{"formula": "amorphous SiOₓ with x = 1.5 (modelled as Si44O66)", "case": "reaction Si-O + HF → Si-F + H-O of one molecule with one Si-O bond, at one 1.63 Å bond picked as typical, with the attacked Si bonded to 3 O and 1 Si, and the leaving O to 2 Si at an angle of 137° to the bond, with the molecule beside it, before it reacts", "xc": "r2SCAN+rVV10", "remark": "the glass is a bond-switching model", "distance between the attacked Si and the leaving O [Å]": 1.63, "interatomic distance from the attacked Si center to the F of the reacting molecule [Å]": 3.72, "internuclear distance r from the transferred H to the F of the attacking molecule [Å]": 0.95, "distance between the leaving-group oxygen and the transferring hydrogen [Å]": 4.12}
{"formula": "gas-phase reaction e + AlCl2 → AlCl + Cl⁺ + 2e", "xc": "ωB97M-V//ωB97X-D3(BJ)", "remark": "not checked against measurements", "Eth (thermochemical, 0 K) [eV]": 15.83}
{"formula": "solid Al2(C4H7O3)2(Me)4 (C4H7O3 has SMILES COC(=O)C(C)[O-])", "case": "molecular crystal, space group P21/c, 2 formula units per primitive cell, hypothetical packing copied from the Ga analogue", "xc": "rev-vdW-DF2", "remark": "this method missed its lab check on differences between like compounds; melting and decomposition are ignored; this method overstates metal-organics' vapor pressures, on average over tenfold; this functional's sublimation energies depend on the pseudopotentials", "log10(p_vap/Pa) at 25 °C": -5.3, "log10(p_vap/Pa) at 100 °C": -0.3, "log10(p_vap/Pa) at 150 °C": 2.0, "log10(p_vap/Pa) at 200 °C": 3.8, "subl. temp. (VP = 1 mmHg) [K]": 427}
{"formula": "IrAl", "sg": "Pm-3m", "case": "nitrogen atoms inserted at random interstitial positions, 6.1 for every 100 sites of the host lattice, starting from the site picked by a density functional theory search", "xc": "DFT (PBEsol)", "remark": "the interstitials may not be on their most stable site; many interstitials left their starting site; a cell changed shape, which a film might not allow; not fully relaxed", "closest N···N contact [Å]": 2.51, "minimum N–Al nearest-neighbor distance [Å]": 1.79, "minimum N–Ir nearest-neighbor distance [Å]": 1.95, "closest Al···Al contact [Å]": 2.76, "minimum Al–Ir nearest-neighbor distance [Å]": 2.36, "closest Ir···Ir contact [Å]": 2.71}
{"formula": "gas-phase dissociative ionization e⁻ + Hf(CH2Ph)Cl3 → HfCl3⁺ + CH2Ph + 2 e⁻", "xc": "PBE0-D3(BJ)//ωB97X-D3(BJ)", "remark": "not checked against measurements", "Eth (thermochemical, 0 K) [eV]": 10.68}
{"formula": "a-In-Zn-O (cation ratio In:Zn = 1:3)", "case": "Zn atom (bonded to 4 O; 2.41 Å from the defect) at interstitial H (charge +1; as a hydroxyl; nearest metals Zn at 2.3 Å, Zn at 2.4 Å, Zn at 2.5 Å, Zn at 2.6 Å and Zn at 2.7 Å)", "xc": "DFT (r2SCAN)", "remark": "not checked against measurements; a learned potential made the glass; without the cell's charged background, about 0.2 eV higher per unit of positive charge; with the core hole its sign may differ", "Zn 1s binding energy shift without final-state effects, relative to the Zn average in the defect-free film [eV]": -0.15, "initial-state ΔBE(Zn 1s) vs. the same atom without the defect [eV]": 0.40}
{"formula": "gas-phase conversion of SiCl4 to SiCl3NHNH2 via protonolysis by N2H4 with release of HCl", "xc": "PW6B95-D3(BJ)//ωB97X-D3(BJ)", "remark": "the same calculation in ωB97M-V missed its lab check on activation energies", "enthalpy of activation at 298 K (singlet pathway, from separated reactants) [kJ/mol]": 57.3}
{"formula": "Ta in place of Hf paired with N in place of O at the 180° domain wall on (010) in polar orthorhombic (Pca21) Hf0.5Zr0.5O2", "case": "with the tetragonal pattern reversed and the polar layers in register, which is locally Pbca, cations ordered in planes that alternate along c, charge 0, defect at (0, 0, 0) and (0.25, -0.25, -0.25) of the non-polar parent's cell, 3-fold O site, one defect per 53 Å² of wall", "xc": "HSE06 on r2SCAN+rVV10 geometries", "remark": "not checked against measurements", "binding energy between defect and domain wall, Eb > 0 for attraction [eV]": -0.004, "abs(ΔE) between the two domains [eV]": 0.381}
{"formula": "YAlGe", "sg": "Cmcm", "case": "r2SCAN structure, axes a < c < b", "xc": "hybrid DFT (HSE06)", "(ρ₀λ)_a, constant mean free path [×10⁻¹⁶ Ω m²]": 14.6, "b-axis ρ₀λ figure of merit in the constant-mean-free-path approximation [×10⁻¹⁶ Ω m²]": 30.4, "ρ₀λ product along c (constant mean free path approximation) [×10⁻¹⁶ Ω m²]": 23.8, "ρλ product (constant mean free path, from the direction-averaged conductivity) [×10⁻¹⁶ Ω m²]": 20.9}
{"formula": "the aqueous cleavage of the Al-O bond of Al(OH)2(H2O)-OSi(OH)3 (a cluster model of a silicate of Al) by H2O2 (keeping its O-O bond)", "case": "3 further explicit waters, etchant at 1 mol/L, a path on which the metal first binds the new group", "xc": "r2SCAN-D4/SMD//B3LYP-D4", "remark": "this method missed its lab check; includes the metal's uptake of water; the metal may hold too few waters; forms with a further bridge, which can be much lower, were left out", "Gibbs free energy of the third intermediate (bond intact, new non-water ligand on the metal) relative to the separated reactants at 25 °C [kJ/mol]": 16.7, "G_rel of the 4th TS (Al–O bond-breaking step, 25 °C, separated reactants as reference) [kJ/mol]": 37.9, "Gibbs free energy change from the separated reactants to the product complex at 25 °C [kJ/mol]": 8.4}
{"formula": "gas-phase reaction Al(dmap)(CH3)2 → Al(CH3)2 + dmap", "case": "dmap: 1-dimethylamino-2-propoxide", "xc": "r2SCAN+rVV10//PBE0-D3(BJ)", "remark": "not checked against measurements", "ΔH_rxn at 298 K [kJ/mol]": 532.3}
{"formula": "OH-terminated amorphous SiO2 (4.1 OH nm⁻²)", "case": "reaction O-H* + Hf(NMe2)4 → O-Hf(NMe2)3* + HNMe2 (Hf(NMe2)4 = tetrakis(dimethylamido)hafnium) at a full inhibitor layer of bis(dimethylamino)dimethylsilane (bound by SiMe2(NMe2)2 + H* → SiC4H12N* + C2H7N; 2.1 per nm²), 1.45 nm² periodic slab, gas held at 10 Pa", "xc": "transition-state theory on r2SCAN+rVV10", "remark": "not checked against measurements; one patch of a glass that a learned potential made; the slab has a lower form; with estimated vibrations", "log10[k_des(product) (s⁻¹)] at 250 °C": 11.6, "log10 of the reaction probability per surface collision at 250 °C": -6.2}
{"formula": "cubic diamond (C)", "case": "Ti_i", "xc": "hybrid DFT (HSE06)", "remark": "a lower state may be missing; this method missed its lab check", "highest stable charge state [e]": 2, "q_min (lowest stable charge state) [e]": -2}
{"formula": "V_O defect in the interface region of a-HfO2 on a-InGa3Zn2O8", "case": "distance to interface 1 = 1.4 Å, in a-InGa3Zn2O8, nearest neighbors 2 × Ga, 1 × Hf", "xc": "HISS", "remark": "one site in one model; a metastable level in HSE06; includes a wider rearrangement of the stack; not converged with the cell's size; the same calculation in HSE06 missed its lab check", "(+1/0) charge transition level above the VBM of amorphous InGa3Zn2O8 [eV]": 2.44}
{"formula": "amorphous In-Ga-Zn oxide (In:Ga:Zn = 1:3:2)", "case": "O atom (bonded to 1 In and 2 Ga; to 1 In, 2 Ga and 1 Zn without the defect; 1.55 Å from the defect) at an O vacancy (charge +2; the missing O was bonded to 2 In and 1 Ga; nearest metals Ga at 2.0 Å, Ga at 2.4 Å, In at 2.4 Å, In at 3.0 Å and Ga at 3.0 Å)", "xc": "DFT (r2SCAN)", "remark": "not checked against measurements; a learned potential made the glass; includes a lasting rearrangement of the glass; without the cell's charged background, about 0.2 eV higher per unit of positive charge; with the core hole its sign may differ", "O 1s binding energy shift without final-state effects, relative to the O average in the defect-free film [eV]": 0.77, "initial-state ΔBE(O 1s) vs. the same atom without the defect [eV]": 0.58}
{"formula": "formation of the I⁺ fragment ion from gaseous TaO2I⁺ by neutral loss of TaO2", "xc": "ωB97M-V//ωB97X-D3(BJ)", "remark": "not checked against measurements; includes a large, rough spin-orbit shift", "dissociation energy D_0 [eV]": 3.68}